Simulation summary

crystal, space group, theory, energy relative to the composition-weighted average of Cs₃PS₃ and Cs₃PSe₃ in their R3m forms [meV/atom]
Cs₃PSe₂S, "Cm, no. 8", r2SCAN, 0.940